amorphous InZnO_x (In/Zn = 1/2), O atom (bonded to 4 In; 3.48 Å from the defect) at an O vacancy holding two H (charge +2; as one H on metal and a hydroxyl; the missing O was bonded to 2 In and 2 Zn; nearest metals In at 2.1 Å, Zn at 2.1 Å, Zn at 2.4 Å, In at 2.8 Å and Zn at 3.0 Å) / LAK on r²SCAN geometries (remark: such values missed their lab check; a learned potential made the glass) / ¹⁷O QCC (C_Q): 1.87 MHz
amorphous In-Ga oxide (In:Ga = 2:1), O atom (bonded to 3 In at 2.05 to 2.13 Å), defect-free, quenched sample 4 / LAK on r²SCAN geometries (remark: such values missed their lab check; a learned potential made the glass) / ¹⁷O QCC (C_Q): 4.60 MHz
amorphous In-Ga-Zn oxide (In:Ga:Zn = 1:4:1), O atom (bonded to 1 In and 2 Ga; 2.94 Å from the defect) at an O vacancy (charge 0; the missing O was bonded to 2 Ga and 1 Zn; nearest metals Ga at 1.6 Å, Zn at 1.7 Å, Ga at 2.2 Å, Ga at 2.6 Å and In at 3.3 Å) / r²SCAN (remark: such values missed their lab check; a learned potential made the glass) / ¹⁷O QCC (C_Q): 6.07 MHz / ηQ: 0.31
amorphous phase of In-Ga-Zn-O with 3:1:1 cation stoichiometry, O atom (bonded to 2 In, 1 Ga and 1 Zn; 3.96 Å from the defect) at an O vacancy (charge 0; the missing O was bonded to 1 In and 2 Ga; nearest metals In at 1.5 Å, Ga at 1.6 Å, Ga at 2.4 Å, Zn at 2.7 Å and In at 3.4 Å) / LAK on r²SCAN geometries (remark: such values missed their lab check; a learned potential made the glass; the sign means little, as η is near 1) / ¹⁷O QCC (C_Q): 2.67 MHz
amorphous InZnO_x (In/Zn = 2/1), O atom (bonded to 4 In; 2.94 Å from the defect) at an O vacancy holding one H (charge +1; as H on metal; the missing O was bonded to 4 In; nearest metals In at 1.9 Å, In at 2.4 Å, In at 2.4 Å, In at 2.8 Å and Zn at 3.5 Å) / LAK on r²SCAN geometries (remark: such values missed their lab check; a learned potential made the glass) / ¹⁷O QCC (C_Q): 2.46 MHz
amorphous In-Ga-Zn oxide (In:Ga:Zn = 3:2:1), O atom (bonded to 1 In and 2 Ga; to 2 In and 2 Ga without the defect; 2.85 Å from the defect) at an O vacancy (charge +2; the missing O was bonded to 1 In, 1 Ga and 2 Zn; nearest metals Ga at 2.3 Å, Zn at 2.3 Å, Zn at 2.5 Å, In at 2.6 Å and Zn at 3.1 Å) / LAK on r²SCAN geometries (remark: such values missed their lab check; a learned potential made the glass; the sign means little, as η is near 1) / ¹⁷O QCC (C_Q): 4.20 MHz
amorphous Ga-Zn oxide (Ga:Zn = 1:2), O atom (bonded to 4 Zn; to 5 Zn without the defect; 2.86 Å from the defect) at an O vacancy holding one H (charge +1; as H on metal; the missing O was bonded to 1 Ga and 3 Zn; nearest metals Ga at 1.9 Å, Zn at 2.0 Å, Zn at 2.5 Å, Zn at 2.6 Å and Zn at 3.5 Å) / LAK on r²SCAN geometries (remark: such values missed their lab check; a learned potential made the glass) / ¹⁷O QCC (C_Q): 2.30 MHz
amorphous InZnO_x (In/Zn = 1/5), O atom (bonded to 2 In and 2 Zn at 1.98 to 2.29 Å), pristine, quenched model 5 / r²SCAN with semicore states (remark: such values missed their lab check; a learned potential made the glass) / ¹⁷O QCC (C_Q): -2.84 MHz
amorphous In-Zn oxide (In:Zn = 5:1), O atom (bonded to 4 In; 2.25 Å from the defect) at interstitial H (charge +1; as a hydroxyl; nearest metals Zn at 2.5 Å, In at 2.6 Å, In at 2.7 Å, In at 2.9 Å and In at 3.1 Å) / r²SCAN (remark: such values missed their lab check; a learned potential made the glass) / ¹⁷O QCC (C_Q): -2.38 MHz / ηQ: 0.40
amorphous In-Zn oxide (In:Zn = 1:1), O atom (bonded to 2 In and 1 Zn; 3.48 Å from the defect) at an O vacancy (charge 0; the missing O was bonded to 1 In and 3 Zn; nearest metals In at 1.5 Å, Zn at 1.9 Å, Zn at 2.2 Å, Zn at 2.9 Å and Zn at 3.3 Å) / r²SCAN (remark: such values missed their lab check; a learned potential made the glass) / ¹⁷O QCC (C_Q): 5.09 MHz / ηQ: 0.30
amorphous In-Ga-Zn oxide (In:Ga:Zn = 3:1:2), O atom (bonded to 2 In and 1 Zn; to 2 In and 2 Zn without the defect; 2.79 Å from the defect) at an O vacancy with one H 4.0 Å away (charge -1; as H on metal; the missing O was bonded to 2 In and 2 Zn; the metals nearest to the vacant site are In at 1.3 Å, In at 1.7 Å, In at 2.8 Å, Zn at 3.8 Å and Ga at 3.8 Å) / r²SCAN (remark: such values missed their lab check; a learned potential made the glass; metals trap two of the electrons, and in HSE06 such forms are almost never as stable as charge +1) / ¹⁷O QCC (C_Q): 5.26 MHz / ηQ: 0.52
amorphous phase of In-Ga-Zn-O with 2:1:2 cation stoichiometry, O atom (neighbours Zn at 1.88 Å (which has 3 O), In at 2.01 Å (4 O), In at 2.08 Å (6 O); 2.96 Å from the defect) at an O vacancy holding one H (charge +1; as H on metal; the missing O was bonded to 1 In, 1 Ga and 1 Zn; nearest metals Ga at 1.9 Å, Zn at 2.2 Å, Zn at 2.7 Å, In at 3.0 Å and Ga at 3.7 Å) / LAK on r²SCAN geometries (remark: such values missed their lab check; a learned potential made the glass) / ¹⁷O QCC (C_Q): 4.67 MHz / ηQ: 0.12